Calculated properties

HSE12s gives the LaOH(110) surface (F$\bar{4}$3m) (11.9 Å film) (remark: doubtful: it includes the strain energy of another functional's geometry) a surface formation energy of 0.8 J/m2.
DFT-PBEsol predicts that the LaIrIn$_{2}$(001) surface (Cmcm) (8.1 Å film) has a surface formation energy of 1.2 J/m2.